Formula	Symmetry	Case	Functional	a-axis lattice thermal conductivity [W m-1 K-1]	Lattice thermal conductivity κ_l in the b direction [W m-1 K-1]	Lattice thermal conductivity along [001] [W m-1 K-1]
Mg2SeS	R-3m	at 600 K	r2SCAN meta-GGA	2.7	2.7	2.7
hexagonal Hf2N2Se	P63/mmc	at 300 K	r2SCAN meta-GGA	21	21	9.0